DFT results

intermetallic Zr<sub>2</sub>Nb<sub>3</sub>W (space group No. 166); r2SCAN meta-GGA; states at Fermi level with spin-orbit coupling: 1.52 per eV per atom; cohesive energy with spin-orbit coupling: 6.28 eV/atom
intermetallic Ta<sub>5</sub>Pd<sub>2</sub> (space group No. 139); r2SCAN meta-GGA; states at Fermi level with spin-orbit coupling: 0.82 per eV per atom